Crystal  Space group  Theory  Result
orthorhombic lithium metavanadate  Pbcn, #60  a symmetry test for piezoelectricity  (e31,f²/ε)_max 0.0 GPa; hydrostatic piezoelectric charge coefficient 0.0 pC/N; maximum shear piezoelectric coefficient 0.0 pC/N; maximum thickness-shear mode (TSM) coupling k² 0.0 %
Na9Be3B10O21(BO3)  R3  DFT-r2SCAN  (e31,f²/ε)_max 3.7 GPa
hexagonal silver(I) chloride  P63/mmc, #194  a symmetry test for piezoelectricity  (e31,f²/ε)_max 0.0 GPa; hydrostatic piezoelectric charge coefficient 0.0 pC/N; maximum shear piezoelectric coefficient 0.0 pC/N; maximum thickness-shear mode (TSM) coupling k² 0.0 %
LiF  Fm-3m  a symmetry test for piezoelectricity  (e31,f²/ε)_max 0.0 GPa; hydrostatic piezoelectric charge coefficient 0.0 pC/N; maximum shear piezoelectric coefficient 0.0 pC/N; maximum thickness-shear mode (TSM) coupling k² 0.0 %
monoclinic Ga4Mg4Ba4Na3KSe16  C2, #5  DFT-r2SCAN  (e31,f²/ε)_max 10.4 GPa